Computed values

Task: estimate the HSE12s result for double perovskite barium manganese tungstate (Fm$\bar{3}$m, no. 225) (remark: not the ground state).
Answer: calculated band gap E$_{g}$ 3.21 eV

Q: What does PBEsol give for AlInLa$_{2}$ (Fm$\bar{3}$m, no. 225)?
A: The calculated band gap E$_{g}$ is 0.00 eV.